crystal & symmetry & case & functional & remark & net spin magnetisation per cell [Bohr magnetons] & largest atomic spin magnetic moment [Bohr magnetons] \\
\hline
rock-salt strontium oxide & Fm-3m & Br substitutional on O, 1 in 16 & MS2 & doubtful: the moment doesn't fit the electron count, so bands are partly filled on this k-mesh & 0.778 & 0.021 \\
cubic ZnCd3Se4 & P-43m & vanadium substitutional on Zn, 1 in 4 & vdW-DF-cx & - & 2.926 & 2.537 \\
trigonal EuMg2Sb2 & P-3m1 & neutral Mg-on-Eu antisite, 30-atom cell & HSE06 & - & 35 & 6.990 \\
tetragonal Cs2NbSBr5 & I4mm & Bi substitutional on S, 1 in 4 & MVS & doubtful & 0.999 & 0.781 \\
orthorhombic Ag2HgSnSe4 & Pmn2_1 & Te substitutional on Ag, 1 in 8 & LDA & doubtful: the moment doesn't fit the electron count, so bands are partly filled on this k-mesh & 0.861 & 0.503 \\
rhombohedral K2ScTlCl6 & R3 & Ba substitutional on K (site 1 of 2), 1 in 8 & r2SCAN & - & 1 & 0.220 \\
ZnN6 & C2 & C substituting for N (site 6 of 8), 2.08% C & r2SCAN & - & 1 & 0.349 \\
CdHgTe2 & I-42d & Au substituting for Cd, 1 in 8 & HSE06 & doubtful & 0.250 & 0.036 \\